Computed values

Within rev-vdW-DF2, monoclinic SbP₅ (#8) (-4.5% (001) biaxial strain, out-of-plane dimension fixed) is found to have a density of states within about 0.2 eV of the Fermi energy of 0.243 states/eV per atom, a strain energy per atom of 39.86 meV atom⁻¹ and a mean in-plane stress (negative in compression) of -7.415 GPa.
NaHCl2 (Pnnm) (+1.5% uniaxial strain along [010]) was studied in HSE06 hybrid DFT, where its length of lattice vector a equals 5.849 Å, its b lattice parameter equals 7.053 Å, its density ρ equals 1.823 g/cm³, its mean nearest-neighbour distance equals 1.875 Å, its minimum first-shell distance around Cl equals 1.549 Å and its distance from Cl to its farthest first-shell neighbor equals 1.549 Å.
rhombohedral Ru₂Sc₄Li (#166) was studied in HISS, where its density of states within about 0.2 eV of the Fermi energy equals 0.522 states/eV per atom, its Voigt–Reuss–Hill shear modulus equals 20.90 GPa, its Young's modulus (Voigt–Reuss–Hill average) equals 58.46 GPa, its C11 equals 120.2 GPa, its C12 equals 84.90 GPa and its C13 equals 79.79 GPa.
Within DFT (PBEsol), W2AlC (P63/mmc) is found to have a bulk modulus B of 222 GPa.